Computed values

compound  space group  theory  result
Ra<sub>2</sub>CeTaO<sub>6</sub>  C2/m  r2SCAN+U  site moments (Ce) 0.93 μB
K<sub>3</sub>AgU<sub>3</sub>S<sub>8</sub>  R-3m  r2SCAN+rVV10  site moments (U) 1.91 μB